Simulation summary

Bi2Se2Te, sulfur atom occupying a selenium lattice site (6-fold site) in a sheet, 1 in 14
functional: r²SCAN-L
remark: doubtful
ionization potential: 5.59 eV

Hg2Zn3S2Te3 [Imm2], (100) surface, 8.4 Å film
functional: r2SCAN
ionization potential: 5.23 eV

Hf2Ti2SnS10 [C2/m], nanosheet, 2 layers
functional: rVV10
ionization potential: 6.46 eV

Pb4CdTe5, (100) slab, about 8 Å thick ({322} on the underlying cubic axes), with Se for the outermost Te
functional: PBEsol
ionization potential: 4.61 eV

GaAl4AsSb4 [R3m], (11-20) slab, 8.6 Å film
functional: vdW-DF3-opt2
ionization potential: 5.07 eV

TiSn2Pt2Se10, nanosheet
functional: TM
ionization potential: 5.70 eV

La2AsSb [P4/mmm], (110) slab, 18.9 Å film
functional: TASK
ionization potential: 3.69 eV

strontium monosulfide (SrS), (001) slab, about 15 Å thick, with Cd for the outermost Sr
functional: HSEsol
ionization potential: 6.54 eV

lithium hexahydridoplatinate(IV) (Li2PtH6) [Fm-3m], (111) slab, 11.4 Å film
functional: HISS
ionization potential: 7.27 eV

InCu3O2 [Cmce], (110) slab, 6.9 Å film
functional: PBEsol
ionization potential: 4.70 eV

K3Na2I5 [Immm], (010) slab, 13.7 Å film
functional: GAM
ionization potential: 5.60 eV

NaScS2 [R-3m], (11-20) slab, 5.6 Å film
functional: r2SCAN
ionization potential: 4.94 eV

Hg2ZnTe3 [P3m1], (11-20) surface, 4.5 Å film
functional: HSE06
ionization potential: 5.62 eV

CdAt2 [R-3m], sheet, 4 layers
functional: r²SCAN+D3(BJ)
ionization potential: 6.00 eV

SnZnO2 [P-1], (001) slab, 4.4 Å film
functional: HISS
ionization potential: 6.15 eV

Cu3Nb2O8 [P-1], (001) slab, 17.3 Å film
functional: r²SCAN+D3(BJ)
remark: not the ground state
ionization potential: 7.54 eV